{"formula": "HfTi2RuO8", "sg": "Pmmm", "case": "V substituting for Ti (site 2 of 2), 1 in 6", "xc": "r2SCAN", "remark": "not the ground state", "density of states within about 0.4 eV of the Fermi level [states/eV per atom]": 0.143, "spin polarisation near the Fermi level [%]": -59.17, "net spin moment of the cell [μB]": 7, "largest spin moment on one atom [μB]": 1.255}